A (0 1 0)-oriented surface of HfVSi$_4$ [Amm2] (7.1 Å film) was studied in vdW-DF-C09 (remark: doubtful: it includes the strain energy of another functional's geometry), where its E$_{surf}$ equals 2.1 J/m^2.
Within LDA, $\mathrm{Pb_{In}}$ in GaInN$_2$ [P3m1] (1 in 9) is found to have a ΔE$_{sub}$ of 2.3 eV.